Computed values

| Compound | Symmetry | Case | Functional | Remark | Result |
|---|---|---|---|---|---|
| Al₂GeN₄Zn | I4̄2m, No. 121 | - | RPA@r2SCAN | - | formation energy per atom -0.96 eV per atom |
| Pd4SiGe | Imma | - | PET-OMat-S (machine-learned potential) | - | G_VRH 32.80 GPa; aggregate Young's modulus Y (VRH) 91.85 GPa; highest Γ-point phonon frequency of the simulation cell 376.8 cm⁻¹; energy relative to the composition-weighted average of Pd₂Si and Pd₂Ge in their P4/nmm forms 4.823 meV/atom; Poisson's ratio (Voigt–Reuss–Hill average) 0.400; polycrystalline longitudinal sound velocity 4.560 km s⁻¹ |
| C₂Ta₃ | R3̄c, No. 167 | - | DFT-HSE06 | - | lowest zone-center optical phonon frequency (negative if imaginary) 111.7 cm⁻¹ |
| MnO₂Pd | R3̄m, No. 166 | - | PET-OMat-S (machine-learned potential) | without LO-TO splitting | highest Γ-point phonon frequency 539 cm⁻¹ |
| Ga₄InP₃Sb₂ | R3m, No. 160 | +3% biaxial strain in the (0001) plane, other dimensions held | r2SCAN50 | - | computed direct band gap 2.133 eV; strain energy per atom 24.70 meV/atom; mean in-plane normal stress in the tension-positive convention 5.111 GPa |
| ordered Rb₂S₀.₅Se₀.₅ | P4/mmm, No. 123 | +1% biaxial strain in the (001) plane, other dimensions held | DFT-PBEsol | - | lowest zone-center optical phonon frequency (negative if imaginary) 45.78 cm⁻¹; average ε∞ 3.332; polarization-averaged long-wavelength refractive index 1.825; Δn (ne − no) -0.001 |
| C₄SiTiV₂ | P3m1, No. 156 | +2.25% uniaxial strain along [0001], other dimensions held | DFT-HSE06 | - | DOS within ~0.2 eV of EF 0.296 states/eV per atom; strain energy per atom 6.156 meV/atom; uniaxial stress σ (positive in tension) 7.610 GPa |
| Ni₂PdSi₂ | P4/mbm, No. 127 | - | r2SCAN+rVV10 | - | DOS within ~0.2 eV of EF 0.148 states/eV per atom |
| Ru₂Ta | Cmmm, No. 65 | - | DFT-PBEsol | - | compression modulus 288 GPa |
| NaInSTe | Cc | - | DFT-PBEsol | - | Debye temperature ΘD from the average sound velocity 135.6 K |
| Sr2AuAg | P4/mmm | - | TM | - | atomic volume 27.9 Å³ per atom |
| B₄Nb₂V | Immm, No. 71 | - | optB88-vdW | doubtful: it includes the strain energy of another functional's geometry | formation energy per atom -0.68 eV per atom |